Computed values

Q: What does DFT (r2SCAN) give for Mo2RuAl3 (P63/mmc) (on the lattice of Nb2RuAl3)?
A: The phonon-limited resistivity at 300 K is 77 μΩ cm.

Task: estimate the DFT (r2SCAN) result for La$_2$Pd$_2$Si (Immm, #71).
Answer: phonon-limited resistivity at 300 K 50 μΩ cm

Q: What does DFT (r2SCAN) give for ScAl$_2$Si (I4/mmm, #139)?
A: The phonon-limited resistivity at 300 K is 11 μΩ cm.

Q: What does DFT (r2SCAN) give for LaScZn$_2$ (Fm$\bar{3}$m, #225) (remark: doubtful)?
A: The phonon-limited resistivity at 300 K is 114 μΩ cm.

Q: What does DFT (r2SCAN) give for D022 VNi$_3$?
A: The phonon-limited resistivity at 300 K is 14 μΩ cm.

Q: What does DFT (PBEsol) give for AlTiPt6 (P4/mmm)?
A: The phonon-limited resistivity at 300 K is 28 μΩ cm.

Q: What does DFT (r2SCAN) give for TiNb$_2$Mo$_2$N$_5$ (P3m1, #156)?
A: The phonon-limited resistivity at 300 K is 71 μΩ cm.

Q: What does DFT (PBEsol) give for LaTiNi$_2$Ge$_2$ (P$\bar{3}$m1, #164)?
A: The phonon-limited resistivity at 300 K is 40 μΩ cm.

Q: What does DFT (PBEsol) give for ScZrAl (P4/nmm, #129)?
A: The phonon-limited resistivity at 300 K is 42 μΩ cm.

Task: estimate the DFT (PBEsol) result for TaNbWCu (P4mm).
Answer: phonon-limited resistivity at 300 K 28 μΩ cm

Q: What does DFT (r2SCAN) give for ScPt$_7$ (Fm$\bar{3}$m, #225)?
A: The phonon-limited resistivity at 300 K is 13 μΩ cm.

Q: What does DFT (PBEsol) give for BaRh$_2$Si (R$\bar{3}$m, #166)?
A: The phonon-limited resistivity at 300 K is 27 μΩ cm.

Q: What does DFT (PBEsol) give for Au$_2$Al (Fm$\bar{3}$m, #225)?
A: The phonon-limited resistivity at 300 K is 6 μΩ cm.
In experiments on Au2Al (phase not stated), the resistivity is 13.1 μΩ cm.

Task: estimate the DFT (r2SCAN) result for VTiSi (I4/mmm).
Answer: phonon-limited resistivity at 300 K 38 μΩ cm

Task: estimate the DFT (PBEsol) result for Ti$_2$AgCu (P4mm, #99).
Answer: phonon-limited resistivity at 300 K 18 μΩ cm

Task: estimate the DFT (r2SCAN) result for Ti$_3$Nb$_3$Ir$_2$ (Pmm2, #25).
Answer: phonon-limited resistivity at 300 K 42 μΩ cm

Task: estimate the DFT (r2SCAN) result for LaScGe$_2$ (Amm2, #38).
Answer: phonon-limited resistivity at 300 K 88 μΩ cm

Task: estimate the DFT (r2SCAN) result for Sr$_2$LiSi (Amm2, #38).
Answer: phonon-limited resistivity at 300 K 101 μΩ cm

Task: estimate the DFT (r2SCAN) result for LaPd$_2$Au$_4$ (I4/mmm, #139) (on the lattice of SrPd2Au4).
Answer: phonon-limited resistivity at 300 K 14 μΩ cm

Q: What does DFT (r2SCAN) give for TaVW4Mo2 (P-4m2)?
A: The phonon-limited resistivity at 300 K is 5 μΩ cm.

Q: What does DFT (PBEsol) give for V6RhGa (Pm-3)?
A: The phonon-limited resistivity at 300 K is 104 μΩ cm.

Q: What does DFT (r2SCAN) give for Ta$_2$Nb$_2$CN (Imm2, #44) (on the lattice of Ta2Mo2CN)?
A: The phonon-limited resistivity at 300 K is 75 μΩ cm.

Task: estimate the DFT (PBEsol) result for Nb$_4$AlC$_2$As (P$\bar{6}$m2, #187).
Answer: phonon-limited resistivity at 300 K 21 μΩ cm

Q: What does DFT (r2SCAN) give for ScAu$_5$ (P4/mmm, #123) (on the lattice of YAu5)?
A: The phonon-limited resistivity at 300 K is 23 μΩ cm.

Task: estimate the DFT (PBEsol) result for Nb6CN2 (P-31m).
Answer: phonon-limited resistivity at 300 K 24 μΩ cm

Task: estimate the DFT (PBEsol) result for La$_2$InGe (Amm2, #38).
Answer: phonon-limited resistivity at 300 K 105 μΩ cm

Task: estimate the DFT (r2SCAN) result for V$_2$TaC$_2$ (C2/c, #15).
Answer: phonon-limited resistivity at 300 K 26 μΩ cm

Q: What does DFT (PBEsol) give for HfZrCN (Pmma, #51)?
A: The phonon-limited resistivity at 300 K is 30 μΩ cm.

Q: What does DFT (PBEsol) give for Nb2BP (P63/mmc)?
A: The phonon-limited resistivity at 300 K is 21 μΩ cm.

Q: What does DFT (r2SCAN) give for Ba2CuZnGe2 (P-6m2) (on the lattice of Ba2CuZnSn2)?
A: The phonon-limited resistivity at 300 K is 90 μΩ cm.

Task: estimate the DFT (PBEsol) result for Ti$_6$In$_2$P (P$\bar{6}$2m, #189).
Answer: phonon-limited resistivity at 300 K 40 μΩ cm

Task: estimate the DFT (r2SCAN) result for Sc$_3$Sb$_2$Se (P$\bar{3}$m1, #164).
Answer: phonon-limited resistivity at 300 K 32 μΩ cm